Simulation summary

In2PSb in P3m1 | BEEF-vdW | density of states N(E) averaged over approximately EF ± 0.4 eV: 0.074 states/eV per atom
Ta₄Mo₃ in R-3m | r2SCAN-L | density of states N(E) averaged over approximately EF ± 0.2 eV: 0.786 states/eV per atom
MgLa₂Ga₂, (100)-oriented film, approximately 8 Å thick, indexed in the ordered unit cell, with Al on the outermost Ga sites | DFT (PBEsol) | E_vac − EF: 3.03 eV
Ba₂Au₅Ge₃ in P-4m2, neutral point defect V_Au (site 2 of 4), 30 atoms per supercell, pure elements as reference | DFT (PBEsol) | defect formation energy: 0.70 eV
NiCu₂Sn₄ in C2/m, (010) slab, film 4.1 angstroms in thickness | r2SCAN+rVV10 | E_surf: 1.01 J m⁻²
Ti₄SiC₂As in P-6m2, (11-20) slab, film 4.6 angstroms in thickness | DFT (r2SCAN) | mean distance to the closest neighbouring atom: 2.157 Å | film thickness (nucleus to nucleus): 3.995 Å | shortest interatomic distance d_min: 2.003 Å
NbPo₂H in R3m, 2D sheet, 2 layers thick | HSE06+D3 | cleavage energy: 0.36 J m⁻²
Sc4Te5Se in C2 | SevenNet-l3i5+D3(BJ) (machine-learned potential) | GH: 17.98 GPa | Young's modulus (Voigt–Reuss–Hill average): 48.43 GPa | highest zone-center phonon frequency of the computed cell: 267.4 cm⁻¹ | excess enthalpy over a mechanical mixture of R-3c Sc₂Te₃ and R-3c Sc₂Se₃: 4.439 meV atom⁻¹ | Poisson's ratio (Hill): 0.347 | polycrystalline longitudinal sound velocity: 3.808 km s⁻¹
In6P5As in C2, neutral As-on-P antisite (site 3 of 3), 36-atom cell, from the pure elements | DFT (PBEsol) | defect formation energy: 0.05 eV
chalcopyrite magnesium silicon diphosphide in I-42d, point defect Ti_Mg, 1 out of 8 | DFT (LDA) | M_tot per cell: 1.975 μ_B | largest local magnetic moment (spin contribution): 1.694 μ_B
CoTeO3 in Pnma, (001) surface, 5.3 Å film | DFT (r2SCAN) (remark: not the ground state) | IP: 4.70 eV
Zn₂Sn₂BiAsSb₂ in P1 | PET-OMAD-S (machine-learned potential) | volume per atom: 30.0 Å³/atom
Ni₆InSb in P-6m2, neutral point defect In_Ni (site 1 of 2), supercell of 24 atoms | DFT (PBEsol) | density of states N(E) averaged over approximately EF ± 0.4 eV: 0.722 states/eV per atom
RbBaRhF₆ in F-43m, point defect Ca_Rb, 1 out of 4 | DFT (r2SCAN) | a: 8.172 Å | mean distance between the dopant and its 12 nearest neighbours: 2.666 Å | per-atom volume change ΔV/V0: -2.916 %
Zr₃ZnN in Cmcm, neutral point defect V_Zr (14-fold site), supercell of 30 atoms | DFT (PBEsol) | density of states N(E) averaged over approximately EF ± 0.4 eV: 0.705 states/eV per atom
Au4In3Sn3Sb2 in Cm, neutral Sn-on-In antisite (site 3 of 3), 36-atom cell, from the pure elements | DFT (PBEsol) | defect formation energy: 0.16 eV
Zr₆Ga₂P in P-62m | HISS | calculated band gap: 0.00 eV
LN-type zinc tin trioxide, point defect Ag_Sn, 1 out of 8 | hybrid DFT (HSE06) (remark: doubtful: the run may have ended in a false, metastable or unconverged electronic or spin state) | ΔE_sub: 8.05 eV
Li2CaI4 in C2/m, (110) surface, 13.0 Å film | hybrid DFT (HSE06) | calculated Eg^dir: 4.952 eV
AgCu2AsS4 in Pmn21 | DFT (PBEsol) | volume per atom: 19.0 Å³/atom
CaYCu₂Ge₂ in P-3m1, (11-20) slab, film 4.2 angstroms in thickness | DFT (r2SCAN) | density of states N(E) averaged over approximately EF ± 0.2 eV: 0.530 states/eV per atom
Ru₅Pt in P-62m | hybrid DFT (HSE06) | density of states N(E) averaged over approximately EF ± 0.4 eV: 0.723 states/eV per atom
Au3InSb2 in I4/mmm, (001) surface, 8.6 Å film | r2SCAN+D3(BJ) | E_surf: 0.49 J m⁻²
Mg₂Ni₃In in P6₃/mmc, (10-10) slab, film 8.8 angstroms in thickness | DFT (PBEsol) | E_vac − EF: 3.91 eV